Simulation summary

orthorhombic GeSe, palladium-on-germanium substitution (Pd<sub>Ge</sub>), under the most favourable growth conditions for the dopant, Δμ_Pd = -0.91 eV and Δμ_Ge = 0 eV relative to the elemental phases | r2SCAN+rVV10 with HSE06 band edges (remark: not checked against measurements) | defect formation energy ΔH<sub>D</sub>,q (q = 0, E<sub>F</sub> = E<sub>V</sub>): 1.61 eV | defect formation energy ΔH<sub>D</sub>,q (q = -1, E<sub>F</sub> = E<sub>V</sub>): 2.17 eV | defect formation energy ΔH<sub>D</sub>,q (q = -2, E<sub>F</sub> = E<sub>V</sub>): 2.89 eV | defect formation energy ΔH<sub>D</sub>,q (q = -3, E<sub>F</sub> = E<sub>V</sub>): 4.34 eV | defect formation energy at mid-gap: 1.49 eV
Si(110) slab with every first-layer Si singly terminated by H, N atom (in F2HN, which has no bond to the surface; bonded to H and 2 F; donating an H bond to F) of reacted NF3 (split into F2HN (with H from the slab, with no bond to the surface) and F (on Si)), adsorbed at a surface density of 0.80 × 10¹⁴ per cm² | r2SCAN+rVV10 (remark: other products may be lower) | nitrogen–hydrogen bond length: 1.03 Å | nitrogen–fluorine bond length: 1.41 Å | H···A contact length of the donated hydrogen bond (A = F): 2.02 Å | vertical offset Δz from the highest non-H atom of the pre-adsorption surface: 3.8 Å
gaseous Pb(C9H16NS2)2 (C9H16NS2 has SMILES CCN(C(=S)[S-])C1CCCCC1), from the crystal with space group P-1, 2 formula units per primitive cell | rev-vdW-DF2 | electric dipole moment: 5.25 D | lowest normal-mode frequency (harmonic): 13 cm⁻¹ | average Pb–S bond length: 2.790 Å
wurtzite Al<sub>0.67</sub>Sc<sub>0.33</sub>N(0001) capacitor with Ru(0001) electrodes under short-circuit boundary conditions, 8 cation planes thick, ordered alloy with zigzag chains of the rarer cation, hcp Ru strained to fit the film, abrupt single-domain model, with 1/3 N added for each outermost cation at its top interface, polarized toward the top interface, at the interface that the polarization points away from | r2SCAN+rVV10 (remark: not checked against measurements) | Sc(film)–Ru(electrode) contacts per unit interface area: 13.3 per nm² | length of the shortest contact between scandium in the film and ruthenium in the electrode: 2.69 Å | average Sc(film)–Ru(electrode) bond length: 3.13 Å
amorphous GaZnO_x (Ga/Zn = 1/1), O atom (of a hydroxyl; neighbours Ga at 1.85 Å (which has 4 O), Zn at 1.97 Å (4 O); H at 0.971 Å; 0.97 Å from the defect) at interstitial H (charge +1; as a hydroxyl; nearest metals Ga at 2.4 Å, Zn at 2.6 Å, Ga at 2.7 Å, Zn at 2.9 Å and Ga at 3.1 Å) | LAK ΔSCF on r2SCAN geometries (remark: a learned potential made the glass; without the cell's charged background, about 0.2 eV higher per unit of positive charge) | O 1s XPS binding energy shift vs. the mean over O atoms in the defect-free film: 1.72 eV
bare GaN(10-10), C atom (in CH3; bonded to 3 H, and to Ga of the surface; one of 2 alike) of reacted AlMe3 (split into CH3Al (on Ga and N) and 2 × CH3 (on Ga)), coverage 1.01 per nm² | r2SCAN ΔSCF on r2SCAN+rVV10 geometries (remark: its lab check passed, but had no case like this; other products may be lower) | C 1s core ionization energy (relative to the vacuum level of the surface with no adsorbate, calibrated using one experimental peak): 288.40 eV
Al<sub>3</sub>Ni<sub>2</sub> (P-3m1), tungsten diffusion via vacancies, substitutional on the Ni site, paired with V_Ni | RPBE on r2SCAN geometries (remark: not checked against measurements; an upper bound; activation energies built on it missed their lab check) | migration barrier within the (001) plane: 2.22 eV | upper bound on the 3D migration barrier: 2.84 eV | maximum saddle-point energy of the dopant-moving jumps, with the lowest dopant–vacancy pair as zero: 2.05 eV
clean InP(110) surface, etch step *In + *PH2 + HF(g) → *In-F + PH3(g) (HF turning PH2 into PH3; once the site has reacted with 2 HF), supercell cross-section 1.47 nm² | HSE06-D3(BJ)//r2SCAN+rVV10 (remark: not checked against measurements; a higher saddle may lie on the way; the saddle covers only a later part of the step; the saddle covers only part of the step) | reverse barrier from the adsorbed products: 0.59 eV
gas-phase electron-impact process BCl<sub>3</sub>·thf + e⁻ → BCl<sub>3</sub> + thf⁺ + 2 e⁻, thf: tetrahydrofuran | CCSD(T)//ωB97X-D3(BJ) (remark: not checked against measurements) | thermodynamic threshold (T = 0 K): 10.21 eV
bixbyite In<sub>2</sub>O<sub>3</sub> (Ia-3), boron-on-oxygen substitution (B<sub>O</sub>), +5 charge state, B relaxes to an interstitial-like position next to the vacated site | HSE06 (partly with r2SCAN force constants) + T-matrix (remark: not checked against measurements; the defect's scattering is probably a little low; a charged defect's resonance can depend on the cell's size) | lowest phonon scattering resonance frequency (sharp or broad) from phase-shift analysis: 2.2 THz
the reaction Ta(NH2)Br5* → Ta(HBr)(NH)Br4* on N-terminated ε-TaN(10-11) | RPBE//rev-vdW-DF2 (remark: only an estimate, as no saddle converged; the top lies below the separated reactants or products) | forward activation barrier from the adsorbed reactant: 0.70 eV
CH<sub>3</sub>CH<sub>2</sub>OH on Rh(111) with 2.5 Me-amd nm⁻² preadsorbed, 1.57 nm² cell, Me-amd: N,N'-dimethylacetamidinate | rev-vdW-DF2 (remark: this method missed its lab check on clean surfaces; the clean surface's cell may differ in width; it binds differently on the clean surface) | coverage-induced change in adsorption energy from the clean surface (positive if weaker): -0.07 eV
β-Ga<sub>2</sub>O<sub>3</sub>, vacancy–sulfur defect pair (V<sub>O</sub>–S<sub>O</sub>), charge +1, spin 1/2, on the O site with 3 Ga at a mean 1.91 Å and the O site with 3 Ga at a mean 1.91 Å, about C1 symmetry, nucleus: Ga with 5 O at 1.90 to 2.05 Å, 3.43 Å from the atom with the most spin | DD-PBE0 on HSE06 geometries (remark: this charge is never the stable one) | ⁶⁹Ga quadrupolar coupling constant C<sub>Q</sub>: 27.8 MHz | local spin population from Voronoi analysis: 0.106 electrons
solid Fe(C6H4N)(C5H5) (C6H4N has SMILES [N-]=C=C1C=CC=C1), crystal of discrete molecules, P212121, 4 f.u. per primitive cell | rev-vdW-DF2 (remark: this method missed its lab check on differences between like compounds; this functional's sublimation energies depend on the pseudopotentials) | E<sub>sub</sub> (no ZPE or thermal corrections): 101.5 kJ/mol | ΔH<sub>sub</sub>(298 K): 95.9 kJ/mol | crystal dissociation energy into unrelaxed monomers: 102.8 kJ/mol | negative of the intramolecular strain energy in the crystal: -1.3 kJ/mol
dissociation of aqueous [As(C<sub>2</sub>H<sub>3</sub>O<sub>2</sub>)(OH)<sub>2</sub>] into H⁺ and [AsO(C<sub>2</sub>H<sub>3</sub>O<sub>2</sub>)(OH)]⁻, ligand, in any protonation state: acetate | ωB97M-V/SMD//B3LYP-D4 with no outer waters and a literature proton hydration energy (remark: this method missed its lab check; the method's mean absolute error on like measurements is 4.1 log units) | acidity constant pK_a at 25 °C: 10.1 | standard Gibbs energy of reaction (Δ<sub>r</sub>G°) at 25 °C: 57.7 kJ/mol
4H-SiC (P63mc), Cl on C's site next to interstitial C, on the hexagonal site of C, net spin 1 μB at charge 0 and 0 μB at charge -1 | HSE06 (remark: it has rearranged away from the named sites; such energies were too low in their lab check) | vertical photoionization energy for electron emission from charge state -1: 0.68 eV | vertical PL energy, valence band hole captured by the defect at q = -1: 2.46 eV